| compound | space group | system | theory | remark | result |
|---|---|---|---|---|---|
| Sr2NO6H3 | P-62m | Sr-site Li (LiSr) | r²SCAN with HSE06 band edges | further charges may be stable | unpaired electron number in the q = 0 state 1; unpaired electron number in the q = -1 state 0.00 |
| AlGaSb2 | P-4m2 | Sb antisite on the Al site (SbAl) | r²SCAN+rVV10 with HSE06 band edges | - | unpaired electron number in the q = +2 state 0.00; unpaired electron number in the q = +1 state 1; unpaired electron number in the q = 0 state 0.00 |
| Ca6Sb2AsP | P21/c | P-site C (CP) | r²SCAN+rVV10 with HSE06 band edges | - | unpaired electron number in the q = +1 state 2; unpaired electron number in the q = 0 state 1; unpaired electron number in the q = -1 state 0.00 |
| MgGa2Se2S2 | R-3m | Mg on Ga's site | r²SCAN+rVV10 with HSE06 band edges | - | unpaired electron number in the q = +1 state 0.00; unpaired electron number in the q = 0 state 1; unpaired electron number in the q = -1 state 0.00 |